First-principles data

We ran TASK on Zn2SeTe [I-42d] and found that its hole mass (harmonic mean over directions) is 0.377 m_e.
We ran rev-vdW-DF2 on Sr3Ca3PbS8 [#166] (remark: doubtful: the gap is so narrow that the bands may be inverted) and found that its hole mass (harmonic mean over directions) is 0.380 m_e.
We ran PBEsol on MgBeCd4Se2Te4 [#5] and found that its hole mass (harmonic mean over directions) is 0.220 m_e, its shear modulus (Hill average) is 16.50 GPa, its Young's modulus (Hill average) is 44.21 GPa, its highest zone-centre vibration of the computed cell is 426.7 cm⁻¹, its energy of mixing from BeCd2SeTe2 and MgCd2SeTe2 in the Imm2 structure is -11.54 meV/atom and its Poisson's ratio (Hill average) is 0.340.
We ran SOGGA on Rb2CaMgBi2 [#115] and found that its hole mass (harmonic mean over directions) is 0.662 m_e, its shear modulus (Hill average) is 10.38 GPa, its Young's modulus (Hill average) is 26.34 GPa, its elastic constant C11 is 39.61 GPa and its elastic constant C12 is 8.59 GPa.
When CsLiCdTeSe [#20] is calculated with SOGGA, the hole mass (harmonic mean over directions) is 0.467 m_e, the shear modulus (Hill average) is 11.62 GPa, the Young's modulus (Hill average) is 29.65 GPa, the highest zone-centre vibration of the computed cell is 320.2 cm⁻¹, the energy of mixing from CsLiCdTe2 and CsLiCdSe2 in the I-4m2 structure is 9.464 meV/atom and the Poisson's ratio (Hill average) is 0.276.
When ScInPbCl6 [#149] is calculated with LDA (remark: doubtful: it relaxed to a cell whose proportions differ from the given one's by over 8%), the hole mass (harmonic mean over directions) is 1.791 m_e, the shear modulus (Hill average) is 5.24 GPa, the Young's modulus (Hill average) is 14.66 GPa, the elastic constant C11 is 42.14 GPa and the elastic constant C12 is 34.29 GPa.
When Sr2Zn3CdO6 [#5] is calculated with TASK (remark: doubtful), the hole mass (harmonic mean over directions) is 1.139 m_e.
When Sn3SeS5 [#146] is calculated with LDA, the hole mass (harmonic mean over directions) is 1.049 m_e.
We ran optB88-vdW on Al4BAs5 [#160] and found that its hole mass (harmonic mean over directions) is 0.151 m_e.
When ScSbO3 [#160] is calculated with LAK (remark: doubtful), the hole mass (harmonic mean over directions) is 1.837 m_e.
We ran r2SCAN on CsLiTe [#187] (remark: doubtful) and found that its hole mass (harmonic mean over directions) is 0.913 m_e.
We ran r2SCAN on In5P3Sb2 [#119] (remark: doubtful: the gap is so narrow that the bands may be inverted) and found that its hole mass (harmonic mean over directions) is 0.062 m_e.
When Rb3NbO4 [#139] is calculated with r2SCAN (remark: doubtful), the hole mass (harmonic mean over directions) is 0.521 m_e.
When GaAl5NAs5 [#156] is calculated with r2SCAN, the hole mass (harmonic mean over directions) is 0.231 m_e.
When AgSnGaF6 [#143] is calculated with TASK (remark: doubtful), the hole mass (harmonic mean over directions) is 7.510 m_e.
When Na2HgSiSe4 [I-42m] is calculated with HISS, the hole mass (harmonic mean over directions) is 1.054 m_e, the shear modulus (Hill average) is 6.95 GPa, the Young's modulus (Hill average) is 19.59 GPa, the elastic constant C11 is 46.05 GPa, the elastic constant C12 is 35.44 GPa and the elastic constant C13 is 25.05 GPa.
When CsBi2F7 [Cmmm] is calculated with r2SCAN+D4, the hole mass (harmonic mean over directions) is 0.773 m_e.
When Au4Se4Br3Cl [#1] is calculated with LDA, the hole mass (harmonic mean over directions) is 1.246 m_e.
When BiSbO4 [I41/a] is calculated with r2SCAN+D3(BJ), the hole mass (harmonic mean over directions) is 1.438 m_e and the highest zone-centre vibration of the computed cell is 719.6 cm⁻¹.
We ran PBEsol on Zr3Pd4Bi4 [#121] and found that its hole mass (harmonic mean over directions) is 0.556 m_e, its shear modulus (Hill average) is 39.12 GPa, its Young's modulus (Hill average) is 104.2 GPa, its elastic constant C11 is 146.6 GPa, its elastic constant C12 is 83.12 GPa and its elastic constant C13 is 80.52 GPa.
When Cd5HgSe3Te3 [P3m1] is calculated with r2SCAN+D4, the hole mass (harmonic mean over directions) is 0.174 m_e.
We ran r2SCAN+D4 on Li2CdCl2Br2 [Cmmm] (remark: doubtful) and found that its hole mass (harmonic mean over directions) is 0.759 m_e.
We ran PBEsol+U on Mg3ZnSe4 [Cm] and found that its hole mass (harmonic mean over directions) is 0.451 m_e.
We ran PBEsol on Ga7As6P [#119] and found that its hole mass (harmonic mean over directions) is 0.089 m_e, its shear modulus (Hill average) is 44.52 GPa, its Young's modulus (Hill average) is 110.5 GPa, its elastic constant C11 is 138.6 GPa and its elastic constant C12 is 24.74 GPa.